Simulation summary

AM05+U gives the (10-11) face of anti-CdI2-type OTi2 (P-3m1) (film thickness 11.4 Å) a density of electronic states g(E) within roughly 0.2 eV on either side of the Fermi level of 0.530 states/eV per atom.

PBEsol predicts that Hf2Ti2C3N (R-3m) has a density of electronic states g(E) within roughly 0.4 eV on either side of the Fermi level of 0.159 states/eV per atom.

PBEsol gives the (001) surface of GeSiO4 (P21) (7.0 Å film) a ⟨d_NN⟩ of 1.627 angstrom, a height difference between the highest and lowest nuclei in the film of 6.553 angstrom and a minimum nearest-neighbour distance of 1.621 angstrom.

PBE gives the (100) face of B2CoFe (Pmn21) (film thickness 6.0 Å) a ⟨d_NN⟩ of 1.933 angstrom, a height difference between the highest and lowest nuclei in the film of 4.413 angstrom and a minimum nearest-neighbour distance of 1.775 angstrom.

PBE gives the (11-20) face of CIn2S (R3m) (film thickness 5.8 Å) a CBM depth below vacuum of 4.4 eV.

MACE-MPA-0 (machine-learned potential) gives Ag3InO2 (R-3m) an elastic stiffness c11 of 30.43 GPa, an elastic stiffness c12 of 27.24 GPa, an elastic stiffness c13 of 36.11 GPa, an elastic stiffness c33 of 65.25 GPa and an elastic stiffness c44 of -0.68 GPa.

r2SCAN gives the (111) face of Fe (Fm-3m) (film thickness 3.9 Å) (remark: doubtful) a surface formation energy of 2.8 J m-2. In the lab, Fe (Im-3m) shows a mean surface energy of 2.1 J/m² (generally measured just below the melting point).

PBE predicts that a (110) slab of CdSe (with a thickness of about 8 Å) has a CBM depth below vacuum of 4.9 eV.

PBEsol gives the (10-10) face of wurtzite SeZn (P63mc) (film thickness 10.3 Å) a surface formation energy of 0.4 J m-2. In experiments on SeZn (F-43m), the surface energy is 0.6 J/m² ((110) face, fracture energy, fracture experiments).

HSE06@PBE predicts that the (11-20) face of C2HfSi (R3m) (film thickness 9.9 Å) has a VBM depth below vacuum of 4.1 eV.

optB86b-vdW gives the (11-20) face of AlZr (P-6m2) (film thickness 9.2 Å) a vacuum work function of 3.3 eV.

LDA predicts that the (110) face of FeNi2 (I4/mmm) (film thickness 8.9 Å) has a density of electronic states g(E) within roughly 0.2 eV on either side of the Fermi level of 1.025 states/eV per atom and a maximum local spin moment of 2.949 Bohr magnetons.

r2SCAN gives the (11-20) surface of PdAuCuSn2 (P3m1) (6.7 Å film) a density of electronic states g(E) within roughly 0.2 eV on either side of the Fermi level of 0.428 states/eV per atom.

PBE+D3(BJ) gives a two-dimensional (2D) nanosheet of SSeTi (R3m) (1L nanosheet) a formation energy of -1.0 eV atom⁻¹.

PBE+D3(BJ) predicts that ordered AlSe0.5S0.5 (P63mc) has a cell volume per atom of 23 Å³/atom.

LDA predicts that the (111) surface of Cs2TeCl6 (Fm-3m) (11.6 Å film) has a surface formation energy of 0.1 J m-2.